First-principles data

Crystal; Symmetry; Functional; Result; measured
SnIr₂Te₂S; #4; r2SCAN+rVV10; "calculated density 10.67 g/cc; E_hull (compound itself excluded from the hull) -2 meV/atom; atomisation energy per atom 4.85 eV per atom"; -
LiTiP₂O₇; #4; r2SCAN+U; "calculated density 2.83 g/cc; E_hull (compound itself excluded from the hull) -5 meV/atom"; -
Mg₆V₂O₉; #148; r2SCAN; "calculated density 3.94 g/cc; E_hull (compound itself excluded from the hull) 47 meV/atom; atomisation energy per atom 5.50 eV per atom"; -
SrPd₃S₄; #223; r2SCAN; "calculated density 5.79 g/cc; E_hull (compound itself excluded from the hull) 44 meV/atom; atomisation energy per atom 4.16 eV per atom; density of states at the Fermi level 0.06 per eV per atom"; -
Ca₄Lu₂O₇; #63; r2SCAN; "calculated density 5.85 g/cc; E_hull (compound itself excluded from the hull) 38 meV/atom; atomisation energy per atom 6.26 eV per atom"; -
Ba₂BiAlSeS₄; #62; r2SCAN+rVV10; "calculated density 4.81 g/cc; E_hull (compound itself excluded from the hull) -6 meV/atom; atomisation energy per atom 4.52 eV per atom"; -
Mg₂Ir₅AlB₂; #127; r2SCAN; "calculated density 13.68 g/cc; E_hull (compound itself excluded from the hull) -55 meV/atom; atomisation energy per atom 6.15 eV per atom; density of states at the Fermi level 0.25 per eV per atom"; -
NaIn₅Se₄S₄; #216; r2SCAN+rVV10; "calculated density 4.97 g/cc; E_hull (compound itself excluded from the hull) 82 meV/atom; atomisation energy per atom 3.42 eV per atom"; -
MgAu₂InSn₂; #115; r2SCAN; "calculated density 9.19 g/cc; E_hull (compound itself excluded from the hull) 2 meV/atom; atomisation energy per atom 3.25 eV per atom; density of states at the Fermi level 0.27 per eV per atom"; -
Mg₃BN₃; #123; r2SCAN; "calculated density 2.81 g/cc; E_hull (compound itself excluded from the hull) 63 meV/atom; atomisation energy per atom 4.66 eV per atom"; Mg3BN3 (hexagonal, Mg3BN3(I), low-pressure phase, P63/mmc): density = 2.4 g/cm³ (calculated from lattice parameters)
TaRuBe₂; #225; r2SCAN; "calculated density 10.60 g/cc; E_hull (compound itself excluded from the hull) 348 meV/atom; atomisation energy per atom 5.61 eV per atom; density of states at the Fermi level 0.32 per eV per atom"; -
Sr2HfZrO6; P21/c; r2SCAN; "calculated density 6.52 g/cc; E_hull (compound itself excluded from the hull) 0 meV/atom; atomisation energy per atom 6.89 eV per atom"; -
Zr₄Ni₂In₅; #10; r2SCAN; "calculated density 7.85 g/cc; E_hull (compound itself excluded from the hull) 13 meV/atom; atomisation energy per atom 4.46 eV per atom; density of states at the Fermi level 0.45 per eV per atom"; -
Ni₃B; #82; r2SCAN; "calculated density 8.58 g/cc; atomisation energy per atom 5.24 eV per atom; density of states at the Fermi level 0.666 per eV per atom"; Ni3B (Pnma): density = 8.19 g/cm³ (X-ray)
Mg₉PdSi₁₀P₂₀; #1; r2SCAN; "calculated density 2.47 g/cc; E_hull (compound itself excluded from the hull) 27 meV/atom; atomisation energy per atom 3.83 eV per atom"; -
Ta2RuAu; Fm-3m; r2SCAN; "calculated density 16.25 g/cc; E_hull (compound itself excluded from the hull) 375 meV/atom; atomisation energy per atom 6.32 eV per atom; density of states at the Fermi level 0.85 per eV per atom"; -